- La4AuTe3 in Pm-3m: r2SCAN+rVV10 magnetic moment per atom 0.00 Bohr magnetons per atom
- NaNi₅Ge₃ in Cmcm, no. 63: DFT (r2SCAN) magnetic moment per atom 0.00 Bohr magnetons per atom
- BaCaGaF7 in P2/c: DFT (r2SCAN) magnetic moment per atom 0.00 Bohr magnetons per atom
- CaSc₂Te₄ in C2/m, no. 12: r2SCAN+rVV10 magnetic moment per atom 0.00 Bohr magnetons per atom
- WBe₈Sn₃Si₄As₁₆ in I4̄, no. 82: DFT (r2SCAN) (remark: the magnetic order is undecided) magnetic moment per atom 0.06 Bohr magnetons per atom
- hexagonal Ga₂S₃ in P6₁, no. 169: DFT (r2SCAN) magnetic moment per atom 0.00 Bohr magnetons per atom
- Hg16Be16Te31Se in C2: HSEsol magnetic moment per atom 0.00 Bohr magnetons per atom
- MgMn9Co8Al18 in C2/m: DFT (r2SCAN) magnetic moment per atom 0.65 Bohr magnetons per atom
- Sc5ZrN4 in C2/m: DFT (r2SCAN) magnetic moment per atom 0.00 Bohr magnetons per atom
- Y₂Ni₂Cu₁₅ in R3̄m, no. 166: DFT (r2SCAN) magnetic moment per atom 0.00 Bohr magnetons per atom
- Ca8La8Co7Nb8VO48 in P1: r2SCAN+U magnetic moment per atom 0.07 Bohr magnetons per atom
- ordered CuTe₀.₇₅S₀.₂₅ in Pmn2₁, no. 31: hybrid DFT (HSE06) magnetic moment per atom 0.00 Bohr magnetons per atom